Simulation summary

r2SCAN run on ZrNb₅N₆ in R32, Nb_Zr⁰, 48-atom supercell, elemental reference states finished: E_form = 1.02 eV
PBEsol+DMFT run on Mn3Ge in P63/mmc, Ag substituting for Ge, 16.7% Ag finished: largest lasting magnetic moment of any d shell in the paramagnetic regime = 1.556 Bohr magnetons, largest equal-time local magnetic moment of any d shell = 2.445 Bohr magnetons
HISS run on (101) Nb₃B₂ surface in P4/mbm, 7.2 Å thick film finished: work function φ = 3.68 eV [measured: Nb3B2 (P4/mbm): work function = 3.35 eV (extrapolated to 0 K from linear high-temperature dependence)]
MS1 run on CuAl2-type FeGe₂, Pd_Ge, 1 of 16 replaced (remark: doubtful: it includes the strain energy of another functional's geometry) finished: substitutional energy = 0.14 eV
r2SCAN run on (100) SrHfPt surface in P4/nmm, 9.3 Å thick film finished: calculated bandgap = 0.00 eV
HSE06 run on (112̄0) InGa₂BAs₄ surface in R3m, 9.8 Å thick film finished: calculated minimum direct energy gap = 1.224 eV
r²SCAN+D3(BJ) run on CrSiTe₃ in R3̄, two-dimensional structure, 1 ML finished: CBM depth below vacuum = 4.44 eV
r2SCAN run on Li4SrBi2 in R-3m, (11-20) surface, 11.9 Å film finished: CBM depth below vacuum = 3.00 eV
SCAN+rVV10 run on (010) Cu₂GeSeTe₂ surface in Imm2, 12.3 Å thick film finished: work function φ = 4.86 eV
PBEsol run on TiNbRu₂ in P4/mmm finished: elastic tensor component C33 = 336.4 GPa, elastic tensor component C44 = 81.92 GPa, polycrystalline Poisson's ratio ν (Hill average) = 0.347, longitudinal sound velocity vl (polycrystalline) = 6.072 km/s, polycrystalline transverse sound velocity = 2.937 km/s, θD from elastic constants = 400.4 K
HSE06+D3 run on ordered In₀.₅Ga₀.₅S₀.₅Se₀.₅ in P3m1, two-dimensional structure, 2-layer (remark: doubtful) finished: ionization potential = 6.30 eV
r2SCAN run on Pt₂Pd₄B in Fddd finished: lattice constant a = 5.738 Å, cell length b = 8.027 Å, lattice parameter c = 17.18 Å